First-principles data

DFT-PBEsol gives SrCaMgPAs in Cmc2<sub>1</sub> (+1.2% isotropic strain within the (100) plane) (remark: doubtful: two programs disagree under PBEsol) a harmonic average of the effective mass of holes over crystal directions of 1.196 m0.

LAK gives KFeO<sub>3</sub> in R-3 (remark: doubtful) a harmonic average of the effective mass of holes over crystal directions of 2.849 m0.

DFT-PBEsol gives Ta<sub>4</sub>Rh<sub>5</sub>P<sub>5</sub> in I-4 (at 4 GPa) (remark: doubtful) a harmonic average of the effective mass of holes over crystal directions of 1.755 m0.

TASK gives Rb<sub>2</sub>NaAuH<sub>6</sub> in I4/mmm a harmonic average of the effective mass of holes over crystal directions of 1.173 m0.

DFT-PBEsol predicts that Ca<sub>2</sub>ZrO<sub>4</sub> in I4/mmm has a harmonic average of the effective mass of holes over crystal directions of 1.363 m0.

DFT (LDA) gives Sr<sub>3</sub>V<sub>2</sub>O<sub>8</sub> in R-3m (remark: doubtful) a harmonic average of the effective mass of holes over crystal directions of 2.056 m0.

DFT-r2SCAN gives Pb<sub>6</sub>Zn<sub>4</sub>Se<sub>4</sub>TeS<sub>5</sub> in Pm a harmonic average of the effective mass of holes over crystal directions of 0.604 m0.

PBEsol+D3(BJ) gives NOBrF<sub>4</sub> in I4cm (at 1 GPa) (remark: doubtful) a harmonic average of the effective mass of holes over crystal directions of 5.210 m0.

r2SCAN+rVV10 gives SbB3N4 in Cm (on the lattice of AlB3N4) a harmonic average of the effective mass of holes over crystal directions of 1.012 m0.

r2SCAN+D3(BJ) predicts that CO2 in P42/mnm (remark: doubtful: two programs disagree under rVV10) has a harmonic average of the effective mass of holes over crystal directions of 3.377 m0.

BEEF-vdW predicts that Tl<sub>3</sub>NbO<sub>4</sub> in I-42m has a harmonic average of the effective mass of holes over crystal directions of 1.067 m0.

DFT-r2SCAN predicts that Cu<sub>6</sub>V<sub>2</sub>S<sub>4</sub>TeSe<sub>3</sub> in Cm (+0.5% isotropic strain within the (001) plane) has a harmonic average of the effective mass of holes over crystal directions of 0.576 m0, an energy difference ΔE with respect to the unstrained lattice of 0.163 meV/atom and a half-trace of the in-plane stress tensor (compression negative) of 0.373 GPa.

DFT-PBEsol predicts that Cd3GeS3Te in Amm2 (-1.5% biaxial strain in the (001) plane) has a harmonic average of the effective mass of holes over crystal directions of 0.545 m0, an energy difference ΔE with respect to the unstrained lattice of 1.863 meV/atom and a half-trace of the in-plane stress tensor (compression negative) of -0.775 GPa.

MVS gives Gd2CrO6 in I-42m a harmonic average of the effective mass of holes over crystal directions of 2.335 m0 and a max. atomic spin moment m<sub>s</sub> of 6.752 Bohr magnetons.

DFT (LDA) gives NaBaZnBi in F-43m (remark: doubtful) a harmonic average of the effective mass of holes over crystal directions of 0.196 m0.

DFT-r2SCAN predicts that Cd<sub>4</sub>GeSiO<sub>8</sub> in P2/m (+2.4% biaxial strain in (010), no Poisson relaxation) (remark: doubtful: two programs disagree under PBEsol) has a harmonic average of the effective mass of holes over crystal directions of 2.409 m0.